DFT results

Task: estimate the r²SCAN ΔSCF result for the Ga_{As}-N_{As} complex in zinc-blende gallium arsenide (charge -2, atom: Ga with 4 Ga at 2.36 to 2.40 Å, part of the defect) (remark: such values missed their lab check, which had only other elements; one k-point can split like atoms by about 0.3 eV).
Answer: Ga 2p XPS chemical shift relative to the defect-free host -2.18 eV, initial-state contribution to the Ga 2p core-level shift relative to the perfect crystal -1.78 eV and screening contribution to the Ga 2p binding-energy shift with respect to the pristine crystal -0.40 eV

Q: What does HSE06 ΔSCF on r²SCAN geometries give for Ga on Al's site next to Y on Al's site in wurtzite AlN in P63mc (charge 0, atom: Ga with 4 N at 1.93 to 1.95 Å, part of the defect) (remark: such values missed their lab check, which had only other elements)?
A: The Ga 2p core-level binding energy shift relative to substitutional Ga on the Al site in charge state 0 is -0.01 eV.

Q: What does LAK ΔSCF on r²SCAN geometries give for a Ga atom (neighbours O at 1.89, 1.89, 1.92 and 2.00 Å; H at 1.81 Å; nearest metal In at 3.11 Å; 1.81 Å from the defect) at an O vacancy holding one H (charge +1; as H on metal; the missing O was bonded to 3 In and 1 Ga; nearest metals Ga at 2.0 Å, In at 2.1 Å, In at 2.2 Å, In at 2.4 Å and In at 3.6 Å) in amorphous In-Ga oxide (In:Ga = 3:1) (remark: not checked against measurements; a learned potential made the glass; without the cell's charged background, about 0.2 eV higher per unit of positive charge)?
A: The Ga 2p core-level binding energy shift relative to the Ga average in the defect-free film is 0.26 eV.

Q: What does HSE06 ΔSCF on r²SCAN geometries give for a random atom in amorphous indium gallium zinc oxide with an atomic ratio of In:Ga:Zn = 4:1:1 (pristine structure) (remark: not checked against measurements; a learned potential made the glass)?
A: The ΔEB(Ga 2p) relative to the Ga average in the defect-free film (mean of 14 sites) is 0.01 eV, the Ga 2p core-level binding energy shift relative to the Ga average in the defect-free film (minimum over 14 sites) is -0.37 eV, the Ga 2p core-level binding energy shift relative to the Ga average in the defect-free film (maximum over 14 sites) is 0.35 eV, the intersite spread in the chemical shift of the Ga 2p photoelectron binding energy (1σ, 14 sites) is 0.19 eV, the mean shift in Ga 2p core-electron binding energy (ΔCEBE) across the 8 sites whose first coordination shell is 4 O, measured from the Ga average in the defect-free film is 0.03 eV and the mean shift in Ga 2p core-electron binding energy (ΔCEBE) across the 5 sites whose first coordination shell is 5 O, measured from the Ga average in the defect-free film is -0.01 eV.

Q: What does r²SCAN ΔSCF give for a Ga atom (with a share of the trapped electrons; neighbours O at 1.83, 1.90 and 1.96 Å; nearest metal Ga at 2.41 Å; 2.01 Å from the defect) at an O vacancy (charge 0; the missing O was bonded to 3 Ga; nearest metals Ga at 1.6 Å, Ga at 2.0 Å, Ga at 2.1 Å, In at 3.3 Å and Ga at 3.4 Å) in amorphous ternary oxide containing indium and gallium in a mole ratio of 1 to 2 (remark: not checked against measurements; a learned potential made the glass; includes a lasting rearrangement of the glass)?
A: The Ga 2p core-level binding energy shift relative to the Ga average in the defect-free film is -0.77 eV.

Task: estimate the HSE06 ΔSCF result for a Ga atom (bonded to 2 O at 1.78 to 2.12 Å and 2 N at 1.93 to 1.94 Å; 2.1 Å from the defect's centre; 0.6 Å into the GaN from the interface) at an N vacancy (charge +1; 0.6 Å into the GaN from the interface) in a stack of SiO2 on GaN(1-100) (remark: atoms' shifts narrowly missed their lab check; one small model of the interface; atoms move off their sites).
Answer: Ga 2p binding energy shift with respect to the same atom without the defect 1.05 eV

Q: What does HSE06 ΔSCF on r²SCAN geometries give for a Ga atom (with a share of the trapped electrons; neighbours O at 1.84, 1.88 and 1.91 Å; nearest metal In at 2.62 Å; 2.62 Å from the defect) at an O vacancy holding one H (charge -1; as H on metal; the missing O was bonded to 3 Ga; nearest metals Ga at 1.8 Å, Ga at 1.8 Å, Ga at 2.6 Å, Ga at 3.4 Å and Ga at 3.5 Å) in amorphous ternary oxide containing indium and gallium in a mole ratio of 1 to 5 (remark: not checked against measurements; a learned potential made the glass; metals trap two of the electrons, and in HSE06 such forms are almost never as stable as charge +1; includes a lasting rearrangement of the glass; without the cell's charged background, about 0.2 eV higher per unit of positive charge)?
A: The Ga 2p core-level binding energy shift relative to the Ga average in the defect-free film is -0.28 eV.

Q: What does HSE06 ΔSCF on r²SCAN geometries give for a Ga atom (neighbours O at 1.87, 1.88, 1.90 and 1.92 Å; nearest metal Ga at 2.94 Å; 2.16 Å from the defect) at an O vacancy (charge +2; the missing O was bonded to 3 Ga; nearest metals Ga at 1.9 Å, Ga at 2.2 Å, Ga at 2.3 Å, Ga at 3.0 Å and Ga at 3.5 Å) in amorphous ternary oxide containing gallium and zinc in a mole ratio of 5 to 1 (remark: not checked against measurements; a learned potential made the glass; without the cell's charged background, about 0.2 eV higher per unit of positive charge)?
A: The Ga 2p core-level binding energy shift relative to the Ga average in the defect-free film is 0.62 eV.

Q: What does HSE06 ΔSCF give for a Ga atom (bonded to 4 O at 1.82 to 1.86 Å; 2.9 Å from the defect's centre; 0.5 Å into the amorphous InGaZn4O7 from the interface) at interstitial O (charge 0; 0.3 Å into the amorphous Al2O3 from the interface) in a stack of amorphous Al2O3 on an amorphous InGaZn4O7 substrate (remark: atoms' shifts narrowly missed their lab check; one small model of the interface)?
A: The Ga 2p binding energy shift with respect to the same atom without the defect is 0.01 eV.

Q: What does HSE06 ΔSCF give for a Ga atom (bonded to 3 N at 1.92 to 1.95 Å and 1 O at 1.97 Å; 4.0 Å from the defect's centre; 0.9 Å into the GaN from the interface at the Ga face (0001) of GaN) at an O vacancy (charge +2; 2.5 Å into the amorphous HfO2 from the interface at the Ga face (0001) of GaN) in a stack of (0001) GaN capped with HfO2 (remark: atoms' shifts narrowly missed their lab check; one small model of the interface)?
A: The Ga 2p binding energy shift with respect to the same atom without the defect is 0.63 eV.

Q: What does r²SCAN ΔSCF give for a Ga atom (neighbours O at 1.80, 1.85, 1.88 and 1.93 Å; nearest metal Ga at 2.76 Å; 2.39 Å from the defect) at an O vacancy (charge +2; the missing O was bonded to 2 Ga and 1 Zn; nearest metals Ga at 2.0 Å, Ga at 2.4 Å, Zn at 2.9 Å, Ga at 3.0 Å and Zn at 3.7 Å) in amorphous Ga-Zn oxide (Ga:Zn = 2:1) (remark: not checked against measurements; a learned potential made the glass; includes a lasting rearrangement of the glass; without the cell's charged background, about 0.2 eV higher per unit of positive charge)?
A: The Ga 2p core-level binding energy shift relative to the Ga average in the defect-free film is 0.65 eV.

Q: What does PBEsol ΔSCF on r²SCAN geometries give for Ca on Ga's site next to interstitial Ga in wurtzite GaN in P63mc (charge 0, atom: Ga with 3 N at 1.90 to 2.17 Å and 5 Ga at 2.21 to 2.68 Å, part of the defect) (remark: such values missed their lab check, which had only other elements)?
A: The Ga 2p XPS chemical shift relative to the defect-free host is 0.00 eV.

Task: estimate the HSE06 ΔSCF on r²SCAN geometries result for Au on Si's site next to Ga on Si's site in diamond cubic Si in Fd-3m (charge -2, atom: Ga with 3 Si at 2.38 to 2.39 Å and 1 Au at 2.61 Å, part of the defect) (remark: such values missed their lab check, which had only other elements; one k-point can split like atoms by about 0.3 eV).
Answer: Ga 2p core-level binding energy shift relative to substitutional Ga on the Si site in charge state -1 0.35 eV

Q: What does r²SCAN ΔSCF give for a Ga atom (neighbours O at 1.81, 1.83, 1.85 and 1.87 Å; nearest metal Zn at 3.17 Å; 2.56 Å from the defect) at interstitial H (charge +1; as a hydroxyl; nearest metals Ga at 2.4 Å, Zn at 2.5 Å, Ga at 2.6 Å, Zn at 3.1 Å and Zn at 3.1 Å) in amorphous ternary oxide containing gallium and zinc in a mole ratio of 1 to 1 (remark: not checked against measurements; a learned potential made the glass; includes a lasting rearrangement of the glass; without the cell's charged background, about 0.2 eV higher per unit of positive charge)?
A: The Ga 2p core-level binding energy shift relative to the Ga average in the defect-free film is 0.22 eV.

Task: estimate the PBEsol ΔSCF on HSE06 geometries result for a Ga atom (bonded to 3 N at 1.94 to 1.98 Å; 1.9 Å from the defect's centre; 4.0 Å into the Al0.25Ga0.75N from the interface at the N face (000-1) of Al0.25Ga0.75N) at an N vacancy (charge +1; 3.3 Å into the Al0.25Ga0.75N from the interface at the N face (000-1) of Al0.25Ga0.75N) in a stack of Si3N4 on the polar faces of Al0.25Ga0.75N (remark: atoms' shifts narrowly missed their lab check; one small model of the interface).
Answer: Ga 2p core-level shift (CLS) from the mean binding energy inside the Al0.25Ga0.75N in the absence of the defect 0.43 eV, Ga 2p binding energy shift due to initial-state effects, relative to the line averaged over the Al0.25Ga0.75N interior before the defect is introduced 0.85 eV and total Ga 2p BE shift minus its initial-state part (ref. mean line inside defect-free Al0.25Ga0.75N) -0.42 eV

Task: estimate the LAK ΔSCF on r²SCAN geometries result for a Ga atom (with a share of the trapped electrons; neighbours O at 1.93, 1.96 and 2.01 Å; nearest metal Zn at 2.57 Å; 1.7 Å from the defect) at an O vacancy holding one H (charge -1; as H on metal; the missing O was bonded to 1 Ga and 3 Zn; nearest metals Zn at 1.3 Å, Ga at 1.7 Å, Zn at 2.0 Å, Zn at 2.1 Å and Zn at 3.2 Å) in amorphous ternary oxide containing gallium and zinc in a mole ratio of 1 to 2 (remark: not checked against measurements; a learned potential made the glass; it may ionize in a larger cell; metals trap two of the electrons, and in HSE06 such forms are almost never as stable as charge +1; without the cell's charged background, about 0.2 eV higher per unit of positive charge).
Answer: Ga 2p core-level binding energy shift relative to the Ga average in the defect-free film -0.65 eV